N2O adsorbed on the bare (111) facet of Rh, adsorbed as the whole molecule, 1.01 per square nanometre
functional: vdW-DF2
remark: at best metastable, as a reacted form is lower in r2SCAN+rVV10
shortest bond from adsorbate N to surface Rh: 2.04 Å